Relaxed structures from a DFT study of interstitial C at the Frank partial of interstitial type in C (Fd-3m)

They can include metastable forms and reference structures, such as a clean host or a free molecule. Learned potentials proposed many of the starting structures, and made any amorphous part.

The defect in the dipole's cell (C625, charge +2, net moment 1.7 μB), relaxed in r2SCAN:
625
Lattice="13.1884 -13.3421 0.0001 13.2961 13.3421 0.0001 0 0 10.0687" pbc="T T T"
C 16.672 -8.162 0.002
C 16.697 -6.638 0.023
C 12.279 -6.465 0.006
C 18.182 -6.273 0.042
C 9.328 -6.07 0.002
C 13.755 -5.968 0.018
C 9.311 -4.505 0.025
C 13.763 -4.429 0.04
C 19.693 -4.375 0.041
C 10.79 -3.917 0.041
C 19.745 -2.834 0.043
C 15.305 2.374 0.047
C 15.304 3.944 0.024
C 12.334 4.426 0.04
C 16.781 4.553 0.003
C 12.345 5.966 0.017
C 7.925 6.241 0.046
C 13.821 6.474 0.001
C 9.407 6.62 0.028
C 9.434 8.149 0.007
C 18.206 -4.72 0.05
C 15.253 -3.97 0.051
C 15.267 -2.409 0.073
C 10.781 -2.347 0.071
C 16.753 -1.969 0.09
C 7.781 -1.944 0.079
C 12.287 -1.819 0.073
C 16.717 -0.346 0.141
C 12.293 -0.25 0.095
C 13.788 0.259 0.084
C 13.805 1.831 0.064
C 9.317 1.92 0.12
C 18.318 2.071 0.065
C 10.818 2.388 0.087
C 6.37 2.736 0.09
C 10.839 3.953 0.059
C 6.422 4.315 0.068
C 7.9 4.68 0.064
C 9.327 0.304 0.183
C 7.851 -0.165 0.29
C 18.182 -0.037 0.268
C 5.331 -0.902 1.008
C 3.877 -0.723 1.075
C 22.211 -0.705 1.142
C 3.867 0.712 1.098
C 22.197 0.73 1.121
C 20.724 0.921 1.108
C 2.532 1.257 1.148
C 12.996 -12.578 1.168
C 15.846 -10.586 1.208
C 11.582 -10.529 1.201
C 13.005 -10.009 1.211
C 8.631 -8.692 1.227
C 13.01 -8.496 1.236
C 10.088 -8.067 1.237
C 14.471 -8.018 1.248
C 7.134 -6.297 1.241
C 7.116 -4.744 1.244
C 4.121 -3.133 1.19
C 21.954 -3.116 1.237
C 23.445 -2.755 1.217
C 5.551 -2.388 1.182
C 23.559 -1.251 1.171
C 24.91 1.276 1.168
C 20.539 2.418 1.205
C 4.156 3.11 1.225
C 21.98 3.15 1.206
C 18.988 4.785 1.241
C 18.972 6.332 1.239
C 16.03 6.56 1.249
C 11.632 8.016 1.249
C 16.014 8.086 1.228
C 13.093 8.501 1.234
C 17.472 8.713 1.217
C 13.099 10.015 1.209
C 14.522 10.538 1.193
C 14.491 12.073 1.157
C 13.109 12.584 1.168
C 17.391 -8.732 1.259
C 18.911 -6.865 1.305
C 10.07 -6.535 1.257
C 14.486 -6.497 1.272
C 15.971 -6.073 1.286
C 11.541 -5.965 1.27
C 20.418 -4.963 1.299
C 15.988 -4.528 1.306
C 11.536 -4.417 1.294
C 17.476 -4.136 1.321
C 8.566 -4.034 1.287
C 13.028 -3.898 1.304
C 17.492 -2.565 1.334
C 8.535 -2.417 1.327
C 13.034 -2.341 1.328
C 19.052 -2.278 1.322
C 10.034 -1.833 1.341
C 14.54 -1.842 1.335
C 14.521 -0.26 1.346
C 15.984 0.266 1.343
C 11.558 1.849 1.345
C 16.039 1.882 1.298
C 13.063 2.351 1.325
C 17.527 2.545 1.274
C 13.072 3.907 1.302
C 8.619 4.086 1.332
C 17.517 4.109 1.26
C 14.562 4.437 1.285
C 10.108 4.506 1.314
C 5.697 4.925 1.306
C 14.56 5.981 1.264
C 10.131 6.056 1.29
C 11.615 6.494 1.273
C 7.201 6.833 1.305
C 8.717 8.719 1.265
C 18.849 -0.849 1.405
C 10.059 -0.235 1.403
C 11.554 0.275 1.368
C 7.085 2.091 1.418
C 8.583 2.495 1.37
C 7.121 0.433 1.662
C 5.732 -0.069 2.157
C 4.636 1.045 2.344
C 13.672 -12.065 2.428
C 3.357 -2.728 2.436
C 3.25 -1.242 2.365
C 21.479 -1.027 2.423
C 1.861 -0.754 2.402
C 24.257 -0.75 2.423
C 20.461 0.206 2.405
C 1.854 0.755 2.41
C 24.252 0.762 2.416
C 22.866 1.255 2.4
C 12.438 12.071 2.429
C 13.709 -10.528 2.464
C 10.865 -10.031 2.466
C 15.154 -10.049 2.473
C 15.189 -8.55 2.502
C 10.835 -8.527 2.49
C 16.673 -8.161 2.52
C 12.285 -7.987 2.5
C 7.867 -6.733 2.502
C 16.699 -6.635 2.542
C 12.283 -6.46 2.524
C 9.328 -6.069 2.52
C 13.761 -5.961 2.535
C 9.312 -4.504 2.542
C 6.38 -4.315 2.49
C 6.323 -2.759 2.477
C 21.25 -2.523 2.498
C 18.245 2.12 2.535
C 4.861 2.516 2.478
C 22.749 2.743 2.452
C 19.777 2.807 2.487
C 15.305 3.944 2.549
C 19.724 4.353 2.496
C 16.781 4.55 2.534
C 21.186 5.074 2.491
C 12.345 5.967 2.535
C 16.771 6.103 2.514
C 13.821 6.474 2.52
C 9.408 6.62 2.545
C 18.238 6.764 2.498
C 13.82 7.998 2.497
C 9.436 8.148 2.524
C 18.216 8.297 2.484
C 10.918 8.548 2.504
C 15.269 8.543 2.483
C 10.954 10.049 2.478
C 15.241 10.045 2.456
C 12.398 10.532 2.463
C 18.185 -6.27 2.562
C 18.211 -4.712 2.575
C 13.772 -4.417 2.558
C 19.698 -4.363 2.58
C 15.273 -3.95 2.57
C 10.791 -3.916 2.558
C 19.76 -2.813 2.592
C 15.299 -2.369 2.593
C 10.782 -2.346 2.589
C 7.781 -1.944 2.597
C 16.826 -1.904 2.606
C 12.289 -1.817 2.592
C 12.297 -0.248 2.617
C 16.74 -0.17 2.613
C 13.795 0.263 2.608
C 18.026 0.663 2.598
C 13.808 1.833 2.586
C 9.318 1.92 2.638
C 10.818 2.389 2.606
C 15.307 2.376 2.572
C 6.37 2.736 2.607
C 10.84 3.953 2.577
C 6.422 4.315 2.586
C 12.334 4.427 2.559
C 7.9 4.681 2.582
C 7.925 6.241 2.565
C 19.106 -0.197 2.68
C 9.327 0.304 2.701
C 7.851 -0.165 2.808
C 5.331 -0.902 3.525
C 3.876 -0.723 3.592
C 3.866 0.712 3.615
C 20.876 0.958 3.641
C 13.001 -12.577 3.687
C 15.846 -10.586 3.725
C 11.586 -10.528 3.719
C 13.008 -10.008 3.729
C 8.638 -8.688 3.745
C 4.121 -3.133 3.708
C 23.458 -2.759 3.735
C 5.55 -2.388 3.699
C 23.601 -1.26 3.687
C 22.284 -0.707 3.664
C 22.298 0.741 3.664
C 2.532 1.258 3.665
C 24.919 1.278 3.688
C 20.57 2.426 3.727
C 4.156 3.11 3.743
C 21.991 3.159 3.724
C 16.014 8.086 3.748
C 17.472 8.714 3.735
C 13.1 10.015 3.727
C 14.523 10.538 3.71
C 14.493 12.073 3.674
C 13.113 12.584 3.685
C 17.392 -8.731 3.776
C 13.012 -8.493 3.754
C 10.092 -8.063 3.754
C 14.474 -8.014 3.765
C 18.913 -6.863 3.823
C 10.073 -6.533 3.774
C 14.491 -6.491 3.789
C 7.134 -6.298 3.76
C 15.978 -6.062 3.803
C 11.543 -5.962 3.787
C 20.42 -4.96 3.824
C 7.116 -4.744 3.762
C 16.003 -4.51 3.824
C 11.538 -4.415 3.81
C 17.494 -4.102 3.836
C 8.566 -4.034 3.805
C 13.032 -3.894 3.821
C 21.962 -3.121 3.756
C 8.535 -2.417 3.845
C 13.04 -2.337 3.843
C 13.066 2.351 3.845
C 17.537 2.508 3.842
C 13.074 3.906 3.821
C 17.527 4.093 3.804
C 14.564 4.435 3.807
C 10.109 4.506 3.832
C 18.989 4.78 3.765
C 5.698 4.926 3.823
C 14.561 5.98 3.784
C 10.131 6.056 3.808
C 18.972 6.33 3.759
C 11.616 6.493 3.791
C 16.031 6.559 3.77
C 7.202 6.835 3.825
C 11.633 8.016 3.767
C 13.094 8.501 3.752
C 8.721 8.717 3.781
C 17.546 -2.501 3.871
C 10.035 -1.832 3.858
C 14.554 -1.835 3.853
C 14.548 -0.259 3.871
C 10.06 -0.235 3.921
C 11.556 0.275 3.887
C 16.036 0.28 3.892
C 11.56 1.849 3.864
C 16.051 1.879 3.851
C 7.085 2.091 3.936
C 8.584 2.495 3.887
C 8.619 4.087 3.85
C 19.068 -2.179 3.951
C 19.17 -0.609 4.195
C 7.121 0.433 4.179
C 5.731 -0.069 4.675
C 20.461 0.041 4.753
C 13.673 -12.065 4.948
C 3.25 -1.242 4.883
C 21.528 -1.053 4.912
C 1.861 -0.753 4.921
C 24.27 -0.752 4.949
C 1.855 0.755 4.929
C 24.27 0.762 4.949
C 4.636 1.045 4.862
C 22.894 1.256 4.931
C 13.71 -10.527 4.982
C 10.869 -10.03 4.985
C 15.155 -10.048 4.991
C 10.837 -8.526 5.008
C 15.19 -8.549 5.019
C 16.674 -8.158 5.036
C 12.286 -7.986 5.018
C 7.868 -6.736 5.019
C 12.284 -6.46 5.04
C 9.329 -6.07 5.037
C 6.38 -4.316 5.008
C 6.323 -2.759 4.994
C 3.357 -2.728 4.954
C 21.267 -2.531 5.014
C 4.861 2.516 4.995
C 22.758 2.743 4.974
C 19.788 2.784 5.001
C 19.727 4.343 5.013
C 21.187 5.07 5.008
C 16.774 6.099 5.035
C 13.822 6.473 5.038
C 18.238 6.762 5.017
C 13.82 7.998 5.015
C 9.437 8.148 5.042
C 18.216 8.296 5.002
C 10.92 8.547 5.023
C 15.27 8.543 5.001
C 10.958 10.047 4.998
C 15.241 10.045 4.974
C 12.401 10.531 4.983
C 12.446 12.07 4.953
C 16.702 -6.631 5.058
C 18.186 -6.263 5.078
C 13.761 -5.961 5.052
C 18.215 -4.701 5.093
C 9.312 -4.504 5.059
C 13.773 -4.419 5.074
C 19.701 -4.355 5.106
C 15.27 -3.953 5.085
C 10.792 -3.916 5.075
C 19.766 -2.798 5.132
C 15.295 -2.384 5.108
C 10.783 -2.346 5.105
C 7.781 -1.944 5.114
C 16.8 -1.922 5.126
C 12.292 -1.817 5.108
C 12.302 -0.25 5.133
C 13.807 0.261 5.127
C 13.814 1.83 5.107
C 18.341 1.979 5.071
C 10.819 2.388 5.123
C 15.315 2.371 5.1
C 6.37 2.736 5.124
C 15.309 3.94 5.073
C 10.84 3.953 5.095
C 6.422 4.316 5.103
C 12.335 4.426 5.077
C 16.787 4.54 5.059
C 7.9 4.68 5.1
C 12.346 5.966 5.053
C 7.926 6.241 5.083
C 9.409 6.62 5.063
C 16.806 -0.302 5.161
C 18.296 0.138 5.234
C 9.327 0.304 5.218
C 9.318 1.92 5.155
C 7.851 -0.165 5.325
C 5.331 -0.902 6.042
C 3.876 -0.723 6.11
C 3.866 0.712 6.133
C 20.792 0.896 6.082
C 13.003 -12.577 6.211
C 15.846 -10.585 6.243
C 11.586 -10.528 6.239
C 13.008 -10.008 6.247
C 4.121 -3.133 6.225
C 5.55 -2.388 6.216
C 23.594 -1.259 6.209
C 22.268 -0.714 6.174
C 22.249 0.726 6.151
C 2.532 1.258 6.184
C 24.921 1.277 6.213
C 20.557 2.394 6.227
C 21.986 3.145 6.239
C 13.101 10.015 6.246
C 14.523 10.539 6.229
C 14.494 12.073 6.195
C 13.114 12.584 6.208
C 8.633 -8.697 6.261
C 17.392 -8.731 6.293
C 13.012 -8.494 6.271
C 10.09 -8.068 6.271
C 14.474 -8.015 6.282
C 18.912 -6.862 6.34
C 10.071 -6.536 6.291
C 14.49 -6.492 6.305
C 7.134 -6.301 6.276
C 15.976 -6.063 6.319
C 11.542 -5.965 6.304
C 20.418 -4.958 6.341
C 7.116 -4.745 6.278
C 15.999 -4.513 6.339
C 11.537 -4.417 6.327
C 8.566 -4.035 6.321
C 13.03 -3.897 6.337
C 21.962 -3.123 6.272
C 23.457 -2.76 6.255
C 17.578 2.425 6.34
C 4.156 3.111 6.26
C 13.075 3.904 6.339
C 17.542 4.057 6.311
C 14.566 4.433 6.325
C 10.109 4.506 6.349
C 18.991 4.768 6.278
C 5.698 4.927 6.34
C 14.562 5.979 6.301
C 10.131 6.055 6.325
C 18.973 6.324 6.275
C 11.616 6.493 6.308
C 16.032 6.558 6.287
C 7.202 6.835 6.342
C 11.634 8.015 6.285
C 16.014 8.085 6.265
C 13.094 8.501 6.27
C 8.721 8.716 6.3
C 17.472 8.714 6.252
C 17.49 -4.102 6.354
C 17.529 -2.507 6.385
C 8.535 -2.418 6.361
C 13.038 -2.341 6.36
C 19.03 -2.12 6.441
C 10.035 -1.833 6.374
C 14.549 -1.844 6.368
C 14.558 -0.27 6.386
C 10.061 -0.236 6.437
C 16.064 0.24 6.403
C 11.557 0.274 6.403
C 11.561 1.847 6.381
C 16.079 1.842 6.356
C 13.068 2.348 6.362
C 8.583 2.495 6.404
C 8.619 4.086 6.367
C 7.084 2.09 6.452
C 18.998 -0.45 6.679
C 7.121 0.433 6.696
C 5.732 -0.069 7.192
C 20.376 0.058 7.221
C 3.251 -1.242 7.401
C 21.474 -1.052 7.409
C 1.861 -0.753 7.44
C 1.855 0.755 7.449
C 4.636 1.045 7.379
C 22.852 1.248 7.436
C 13.672 -12.065 7.468
C 13.709 -10.528 7.5
C 10.862 -10.035 7.502
C 15.154 -10.049 7.508
C 10.833 -8.53 7.525
C 15.189 -8.55 7.536
C 12.283 -7.989 7.535
C 7.867 -6.738 7.535
C 6.38 -4.316 7.524
C 6.323 -2.759 7.511
C 3.357 -2.727 7.471
C 21.249 -2.528 7.522
C 24.256 -0.752 7.468
C 24.245 0.759 7.461
C 4.861 2.516 7.512
C 22.745 2.737 7.489
C 19.782 2.769 7.517
C 19.727 4.335 7.526
C 21.185 5.066 7.524
C 16.776 6.093 7.545
C 18.239 6.759 7.531
C 13.82 7.998 7.532
C 18.216 8.295 7.518
C 10.918 8.547 7.54
C 15.269 8.544 7.517
C 10.955 10.047 7.515
C 15.241 10.046 7.491
C 12.398 10.532 7.502
C 12.438 12.07 7.473
C 16.673 -8.16 7.553
C 16.699 -6.633 7.574
C 12.281 -6.463 7.557
C 18.185 -6.266 7.594
C 9.328 -6.072 7.553
C 13.758 -5.964 7.568
C 18.209 -4.705 7.605
C 9.311 -4.505 7.576
C 13.768 -4.423 7.59
C 19.69 -4.347 7.61
C 15.263 -3.959 7.602
C 10.79 -3.918 7.591
C 19.741 -2.767 7.63
C 15.285 -2.393 7.626
C 10.781 -2.347 7.621
C 7.781 -1.944 7.631
C 16.786 -1.934 7.648
C 12.289 -1.819 7.624
C 12.301 -0.252 7.647
C 13.806 0.255 7.639
C 13.817 1.824 7.62
C 18.33 1.96 7.616
C 10.818 2.388 7.639
C 15.327 2.355 7.61
C 6.37 2.735 7.641
C 15.315 3.93 7.583
C 10.839 3.953 7.611
C 6.422 4.315 7.619
C 12.334 4.426 7.593
C 16.793 4.526 7.564
C 7.9 4.679 7.616
C 12.345 5.966 7.57
C 7.925 6.239 7.598
C 13.821 6.474 7.554
C 9.408 6.619 7.58
C 9.436 8.147 7.559
C 16.777 -0.309 7.704
C 9.327 0.303 7.735
C 9.317 1.919 7.671
C 7.851 -0.166 7.841
C 18.247 0.148 7.815
C 5.332 -0.902 8.559
C 3.877 -0.723 8.627
C 20.754 0.903 8.608
C 12.993 -12.578 8.726
C 4.121 -3.133 8.741
C 5.551 -2.388 8.733
C 23.566 -1.256 8.722
C 22.226 -0.714 8.685
C 3.867 0.712 8.65
C 22.211 0.724 8.666
C 2.533 1.257 8.701
C 24.904 1.276 8.727
C 14.521 10.539 8.746
C 14.49 12.073 8.712
C 13.107 12.584 8.725
C 15.846 -10.586 8.76
C 11.58 -10.531 8.755
C 13.004 -10.01 8.764
C 8.63 -8.696 8.777
C 17.391 -8.732 8.81
C 13.009 -8.496 8.788
C 10.088 -8.069 8.788
C 14.471 -8.017 8.799
C 10.07 -6.537 8.808
C 14.487 -6.496 8.822
C 7.134 -6.3 8.792
C 15.972 -6.069 8.836
C 11.54 -5.966 8.821
C 20.415 -4.965 8.847
C 7.116 -4.745 8.795
C 11.535 -4.419 8.844
C 8.566 -4.035 8.838
C 21.954 -3.123 8.785
C 23.448 -2.758 8.769
C 20.545 2.4 8.75
C 4.155 3.11 8.777
C 21.979 3.145 8.757
C 17.536 4.073 8.824
C 14.564 4.434 8.835
C 18.99 4.771 8.792
C 14.561 5.98 8.813
C 10.131 6.056 8.842
C 18.973 6.326 8.789
C 11.615 6.494 8.825
C 16.031 6.56 8.798
C 11.632 8.016 8.802
C 16.014 8.086 8.778
C 13.093 8.501 8.787
C 8.717 8.716 8.814
C 17.472 8.714 8.768
C 13.099 10.015 8.763
C 18.911 -6.866 8.855
C 15.992 -4.522 8.856
C 17.482 -4.115 8.868
C 13.025 -3.901 8.854
C 17.514 -2.528 8.894
C 8.535 -2.418 8.878
C 13.032 -2.344 8.877
C 19.023 -2.146 8.935
C 14.536 -1.852 8.885
C 10.034 -1.833 8.891
C 14.538 -0.273 8.904
C 16.031 0.23 8.924
C 11.554 0.274 8.917
C 11.559 1.848 8.895
C 16.068 1.843 8.879
C 13.065 2.349 8.875
C 17.569 2.442 8.861
C 8.583 2.495 8.921
C 13.073 3.905 8.852
C 8.619 4.086 8.884
C 10.108 4.506 8.865
C 5.697 4.925 8.856
C 7.201 6.831 8.853
C 10.059 -0.236 8.953
C 7.084 2.09 8.97
C 18.962 -0.487 9.177
C 7.121 0.433 9.213
C 5.732 -0.069 9.709
C 20.331 0.048 9.761
C 3.251 -1.242 9.917
C 21.444 -1.054 9.937
C 4.636 1.045 9.896
C 13.671 -12.066 9.981
C 13.708 -10.528 10.016
C 10.859 -10.036 10.019
C 15.153 -10.05 10.025
C 10.831 -8.531 10.042
C 6.38 -4.315 10.041
C 6.323 -2.759 10.028
C 3.357 -2.728 9.987
C 21.243 -2.539 10.039
C 1.861 -0.754 9.955
C 24.24 -0.75 9.981
C 1.854 0.755 9.963
C 24.231 0.759 9.976
C 22.832 1.248 9.953
C 4.861 2.516 10.029
C 22.738 2.737 10.006
C 19.775 2.791 10.037
C 19.727 4.352 10.044
C 21.185 5.071 10.041
C 18.238 6.763 10.046
C 13.82 7.998 10.048
C 18.216 8.297 10.034
C 15.269 8.543 10.033
C 10.951 10.05 10.031
C 15.241 10.045 10.008
C 12.394 10.533 10.017
C 12.428 12.071 9.987
C 15.187 -8.552 10.053
C 12.282 -7.99 10.052
C 7.867 -6.735 10.053
C 16.77 6.104 10.056
C 10.916 8.549 10.057
